DLPNO-CCSD(T)/CBS//B3LYP-D4 plus ωB97M-V/SMD solvation run on the aqueous cleavage of the Si-C bond of SiF3-C≡CH (a cluster model of a low-k film, as made or after a plasma) by water, 3 further explicit waters, in pure water, associative path (remark: this method missed its lab check; the change with temperature is unreliable) finished: log10 of the Eyring rate per bond in s⁻¹ (80 °C, in pure water) = -2.2, log10 of the Eyring rate per bond in s⁻¹ (160 °C, in pure water) = -0.8
rev-vdW-DF2 run on NH3* dissociation to NH2* and H* on the Ru(10-15) surface at a Cp precoverage of 1.8 nm⁻², surface cell area 1.69 nm² (remark: this method missed its lab check on clean surfaces' barriers; the clean surface's cell may differ in width) finished: energy of the transition state less that on the clean surface, both relative to the gas = 0.30 eV
rev-vdW-DF2 run on conversion of surface-bound CH3CH2I to surface-bound CH2CH2I and one H adatom on Ir(111) with acac preadsorbed at an areal density of 3.1 nm⁻², 1.61 nm² cell, acac: acetylacetonate (remark: this method missed its lab check on clean surfaces' barriers; the layer has a lower arrangement that the search missed; the barrier may be too high, as the path starts above the reactants' lowest state; the layer rearranges into a higher form than its reference, and a lower one may exist; the search may have missed a lower arrangement of the layer) finished: activation barrier from the adsorbed reactant = 1.36 eV, energy of the transition state relative to the gas-phase reactant = 0.98 eV
DFT-HSE06 run on zinc-blende GaAs (F-43m), As on Ga's site next to Sn on Ga's site, charge 0, spin 1/2, about Cs symmetry, nucleus: As with 3 Ga at 2.44 to 2.45 Å and 1 As at 2.51 Å, 2.51 Å from the atom with the most spin (remark: the isotropic part lacks core polarization; in a test radical the isotropic part was over 25% off the all-electron value) finished: isotropic ⁷⁵As hyperfine coupling a = 101 MHz, axial ⁷⁵As hyperfine coupling b (A∥ = a + 2b) = 33.4 MHz
r2SCAN ΔSCF on r2SCAN+rVV10 geometries run on clean hexagonal La2O3(0001), C atom (in C2H6N; bonded to 3 H and N, and to La of the surface; C-N 1.47 Å, C-surface La 3.06 Å) of the adsorbed product of the step Hf(NMe2)4 → Hf(NMe2)3* + NMe2*, adsorbed at a surface density of 0.83 × 10¹⁴ per cm² (remark: not checked against measurements; the product may have lower forms; a little less sure, as it converged slowly) finished: core-level C 1s binding-energy shift (relative to C bonded to 3 H and N in gaseous Hf(NMe2)4, a mean over 8 such atoms) = -1.08 eV, final-state (screening) part of the C 1s shift (relative to C bonded to 3 H and N in gaseous Hf(NMe2)4, a mean over 8 such atoms) = -1.28 eV
rev-vdW-DF2//r2SCAN+rVV10 run on amorphous SiO2 with 4.1 OH per nm², etch step (*O)3Si(OH) + HF(g) + HF(g) → (*O)2SiF(OH) + *OH + HF(g) (HF breaking the Si-O back bond, with a second HF as the proton's relay), at a site where one Si atom starts bonded to O at 1.60, O at 1.63, O at 1.64, O at 1.64 Å, 1.45 nm² cell (remark: not checked against measurements; one patch of a glass that a learned potential made; one site of one small amorphous model; the surface is metastable, as it has a lower form) finished: co-adsorption energy of both molecules before reaction (negative if bound) = -1.20 eV
rev-vdW-DF2 run on reaction Ti(C6H6)2(g) + 2/3 Si3H8(g) → TiSi2(s) + C6H6(g) + 3 C2H2(g) + 8/3 H2(g) (remark: this method missed its lab check, putting depositions too far uphill) finished: electronic reaction energy = 5.08 eV, reaction free energy with each gas at 1 bar (200 °C) = 1.46 eV, reaction free energy with each gas at 1 bar (300 °C) = 0.78 eV, reaction free energy with each gas at 1 bar (400 °C) = 0.09 eV
HISS run on baddeleyite-type hafnium oxide, complex of a La substitutional on Hf and a Cu interstitial, overall spin moment 0 μB when the defect charge is 0, 1 μB when it is -1, metastable arrangement when it is 0 (remark: one charge is never the lowest (negative U)) finished: mass-weighted displacement ΔQ between the charge states (0/-1) = 3.00 amu^½ Å, largest displacement of an atom between the charge states (0/-1) = 0.22 Å
r2SCAN on r2SCAN+rVV10 geometries run on adsorbate-free Ti(0001), Si atom (in C6H12NSi2; bonded to N and 3 C; one of 2 alike) of reacted SiMe3(NHSiMe3) (split into C6H12NSi2 (on Ti) and 7 × H (on Ti)), adsorbed at a surface density of 0.84 × 10¹⁴ per cm² (remark: other products may be lower) finished: Bader charge of Si (ground state) = 2.83 e, Bader charge of Si (with the core hole, counting its charge) = 2.07 e, adsorbate's gain of Bader electrons with the core hole (which overstates the charge transfer) = 0.66, range of the initial-state Si 2p3/2 shifts over the like atoms (highest less lowest) = 0.09 eV
binary-encounter-Bethe (BEB) theory on G0W0 levels//ωB97X-D3(BJ) run on gaseous MePO3H2, name: methylphosphonic acid (remark: not checked against measurements) finished: electron energy at the peak of the ionization cross section = 88 eV
DFT-HSE06 run on P21/c monoclinic Hf0.5Zr0.5O2 with 6.25% La and 6.25% Y cation-site substitution and 3.12% compensating O-site vacancies, zero pressure, one Hf14Zr14La2Y2O62 SQS (remark: not checked against measurements) finished: shortest edge of the pseudocubic cell = 5.183 Å, middle edge of the pseudocubic cell = 5.231 Å, longest edge of the pseudocubic cell = 5.339 Å
LAK with a full core hole on r2SCAN geometries run on amorphous In-Zn oxide (In:Zn = 1:2), O atom (neighbours Zn at 2.02 Å (which has 4 O), Zn at 2.06 Å (4 O), Zn at 2.09 Å (4 O), In at 2.12 Å (5 O); 2.34 Å from the defect) at an O vacancy (charge +2; the missing O was bonded to 3 In and 2 Zn; nearest metals Zn at 2.2 Å, In at 2.4 Å, In at 2.4 Å, Zn at 2.4 Å and In at 2.6 Å), 1 eV broadening, energy scale calibrated to ZnO's measured peak (remark: not checked against measurements; a learned potential made the glass) finished: peak cross-section of the O K-edge absorption (1st of 2 peaks) = 1.27 Mb, peak cross-section of the O K-edge absorption (2nd of 2 peaks) = 0.54 Mb
DD-PBE0 run on O vacancy in amorphous Sn–Zn–O with a cation ratio Sn:Zn of 1:1, averaged across sites, EF at the CBM, relative to half the O2 energy (remark: a learned potential made the glass; not checked against measurements) finished: formation energy (charge +2) = 3.88 eV
RPBE//r2SCAN+rVV10 run on clean Si(001)-2×1 terminated by a monolayer of Ge, neutral N atom on Si's site, 2.36 nm² surface cell (remark: r2SCAN+rVV10 missed its lab check; includes a rearrangement of the surface) finished: segregation energy from the ninth atomic layer to the second atomic layer (negative if favourable) = -1.06 eV, segregation energy from the ninth atomic layer to the third atomic layer (between the dimer rows) (negative if favourable) = -0.15 eV, segregation energy from the ninth atomic layer to the third atomic layer (under a dimer row) (negative if favourable) = -1.10 eV, segregation energy from the ninth atomic layer to the fourth atomic layer (between the dimer rows) (negative if favourable) = -0.16 eV, segregation energy from the ninth atomic layer to the fourth atomic layer (under a dimer row) (negative if favourable) = -1.11 eV, segregation energy from the ninth atomic layer to the sixth atomic layer (negative if favourable) = -0.05 eV
rev-vdW-DF2 run on H diffusion along the coincidence interface of Ru(0001) with two sheets of graphene, surface cell ratio 13:16, relative rotation 13.9°, residual graphene strain -1% / -1% (remark: the same calculation in r2SCAN missed its lab check; an idealized interface) finished: energy of the substitutional H above the most stable state of H there = 1.01 eV, energy of the interstitial H above the most stable state of H there = 0.00 eV
rev-vdW-DF2 run on reaction Al(CH3CH(CH2)CH3)3* → Al(CH3CH(CH2)CH3)2* + CH3CH(CH2)CH3* on Al-terminated RuAl(100) precovered with 1.9 tmm per nm², 1.61 nm² cell, tmm: trimethylenemethane (remark: this method missed its lab check on clean surfaces' barriers; the clean surface was searched harder than the layer; it binds differently on the clean surface) finished: energy of the transition state less that on the clean surface, both relative to the gas = 0.84 eV
r2SCAN+rVV10 run on initially bare anatase TiO2(001), after adsorbing 10.9 HBr per nm², 1.28 nm² cell (remark: a lower structure may exist; a rebuilt layer, which a real surface needn't reach; the starting surface has a lower form) finished: mean Bader charge before the modification (surface Ti bonded to 1 Br of the added atoms) = 2.29 e, mean Bader charge after the modification (surface Ti bonded to 1 Br of the added atoms) = 2.29 e, mean length of the intact back bonds to O before the modification (surface Ti bonded to 1 Br of the added atoms) = 1.954 Å, mean length of the intact back bonds to O after the modification (surface Ti bonded to 1 Br of the added atoms) = 1.925 Å
LAK on r2SCAN geometries run on amorphous In-Ga-Zn oxide (In:Ga:Zn = 3:1:1), O atom (bonded to 2 In and 1 Zn; 3.42 Å from the defect) at interstitial H (charge -1; as a hydroxyl; nearest metals Zn at 2.6 Å, In at 2.9 Å, In at 2.9 Å, Ga at 3.0 Å and In at 3.1 Å) (remark: such values missed their lab check; a learned potential made the glass; it may ionize in a larger cell; metals trap two of the electrons, and in HSE06 such forms are almost never as stable as charge +1) finished: quadrupole coupling C_Q of ¹⁷O = 5.21 MHz
r2SCAN+rVV10 run on isolated Pd adatom on free-standing 1H-phase monolayer MoS2 with one S vacancy in the top surface, strained biaxially by +6% (tensile), where the adatom comes to rest from above, 2D periodic sheet model with 80 atoms finished: highest filled level relative to the vacuum (on the atom's side) = -5.66 eV, lowest empty level relative to the vacuum (on the atom's side) = -5.18 eV
r2SCAN+rVV10//rev-vdW-DF2 run on cobalt deposition via Co(CH2CHCH2)(CO)3(g) + 3 O3(g) → Co(s) + 6 CO2(g) + 5/2 H2(g) (remark: this method missed its lab check, putting depositions too far uphill) finished: electronic reaction energy = -24.25 eV, reaction free energy with each gas at 1 bar (200 °C) = -26.95 eV, reaction free energy with each gas at 1 bar (300 °C) = -27.45 eV, reaction free energy with each gas at 1 bar (400 °C) = -27.96 eV
PBEsol on HSE06 geometries run on cubic yttrium oxide, complex of a Hf substitutional on Y and a vacancy on the O sublattice, q = 0, S = 1/2, 6-fold coordinated Y site with a mean O–Y distance of 2.28 Å, approximate C1 symmetry finished: net spin on all the Hf atoms = 0.05 electrons, net spin on all the O atoms = 0.34 electrons, net spin on all the Y atoms = 0.61 electrons
harmonic transition-state theory on rev-vdW-DF2 run on H loss from adsorbed Ni(CH2CHCH2)2 to give Ni(CH2CHCH2)(CH2CHCH)* and H* on the Al/Ni termination of NiAl(110) after preadsorption of 2.1 CH2CHCH2/nm², surface cell area 0.94 nm² (remark: this method missed its lab check on clean surfaces' barriers; any barrier to entering the layer is left out; may be too fast, as any rise to the separated fragments isn't counted) finished: log10 of the reaction probability per collision from the gas (300 °C, if the layer doesn't block it) = -2.5
optB88-vdW on rev-vdW-DF2 geometries run on bare Ni(111), ordered monolayer of the phosphonic acid C11H25O4P (R-PO(OH)2 → RPO3H* + ½ H2, R = 11-hydroxyundecyl), 3.21 molecules per nm², 1 per cell (remark: this kind of calculation missed its lab check; such changes were mostly too negative; noisy by about 0.05 eV) finished: change in work function on coating = -1.06 eV
harmonic transition-state theory on optB88-vdW//rev-vdW-DF2 run on Rh(hfac)(CO)2* → Rh(CO)2* + hfac* on the Rh(100) surface, hfac: hexafluoroacetylacetonate (remark: the same calculation in rev-vdW-DF2 missed its lab check on barriers; the saddle has no imaginary mode on a rigid slab; the barrier may be too low, as DFT didn't follow the whole path) finished: log10 of the forward rate constant in s⁻¹ (200 °C) = 3.9, log10 of the forward rate constant in s⁻¹ (300 °C) = 5.5, log10 of the forward rate constant in s⁻¹ (400 °C) = 6.7, log10 of the backward rate constant in s⁻¹ (300 °C, per site at unit coverages) = 5.5, log10 of the reaction probability per collision from the gas (300 °C) = 0.0
ωB97M-V/C-PCM//B3LYP-D4 run on Si-H bond of Si(SiH3)2F-H, a model cluster for silicon, oxidized by aqueous H2O2 in the presence of F⁻, microsolvated by 3 additional waters, 1 M etchant with its components preassociated, oxidation via a stepwise route (remark: this method missed its lab check; no saddle was found, so a constrained structure stands in for it) finished: Gibbs energy of the first transition state relative to the separated reactants (Si-O forms and H transfer, 25 °C) = 29.7 kJ/mol
RPBE on r2SCAN geometries run on tetragonal molybdenum disilicide (I4/mmm), vacancy-mediated migration of Zr, on the Mo sublattice, in a pair with one Mo vacancy (remark: not checked against measurements; may not be converged with the cell's size) finished: solute-vacancy binding energy (positive if they attract) = 0.09 eV
PBE0-D3(BJ)//ωB97X-D3(BJ) run on reactant complex of the gas-phase reaction MoH2Cp2 + Si(NH2)(OSiH3)3 → MoH(NH2)Cp2 + SiH(OSiH3)3, singlet; second reactant: a molecular model of an amino group on oxide; surface modeled: silicon oxynitride (remark: not checked against measurements) finished: enthalpy at 298 K relative to the separated reactants = -40.0 kJ/mol
DFT-PBEsol run on uncovered GaN(10-10), band of the antisymmetric Ga-N stretch of N bonded to three Ga and Mo (the 3rd highest in wavenumber of 3 such; one mode per cell) at the reacting site after the step MoO2Cl2 → MoO2Cl* + Cl*, cell area 1.0 nm² (remark: the product may have lower forms) finished: harmonic wavenumber = 478 cm-1
DFT-HSE06 run on tetragonal ordered Ga0.5Al0.5Sb (P-4m2), Cu substitutional on Al, atomically ordered alloy, each species in equilibrium with its pure elemental phase (remark: not checked against measurements) finished: formation energy with Fermi level in mid gap = 1.35 eV, most stable charge with Fermi level in mid gap = -2 e, formation energy with Fermi level at valence band top (charge -1) = 1.98 eV, formation energy with Fermi level at valence band top (charge -2) = 2.45 eV
rev-vdW-DF2 run on AlFI2* → AlI2* + F* over the clean Al-terminated D023-ZrAl3(110) surface finished: Al-F distance in the transition state (breaking bond) = 3.25 Å, magnitude of the transition state's imaginary frequency (rigid slab) = 70 cm-1, net Bader charge on the adsorbate in the transition state = -1.57 e, zero-point correction to the forward barrier = -0.02 eV
DD-PBE0 run on an interstitial N2 molecule in amorphous In-Ga-Zn oxide (In:Ga:Zn = 1:1:4) (remark: a learned potential made the glass; not checked against measurements; a lower hop is often missed; one hop doesn't show how mobile it is) finished: standard deviation over sites beside voids of the lowest single-hop barrier (charge 0, N2 moves to another place) = 0.63 eV
LAK on r2SCAN geometries run on amorphous 10:1:1 indium-gallium-zinc oxide, O atom (bonded to 4 In; 3.61 Å from the defect) at an O vacancy with one H 3.1 Å away (charge -1; as H on metal; the missing O was bonded to 4 In; the metals nearest to the vacant site are In at 1.7 Å, In at 1.9 Å, In at 2.2 Å, In at 3.1 Å and In at 3.7 Å) (remark: such values missed their lab check; a learned potential made the glass; it may ionize in a larger cell; metals trap two of the electrons, and in HSE06 such forms are almost never as stable as charge +1) finished: quadrupole coupling C_Q of ¹⁷O = -0.79 MHz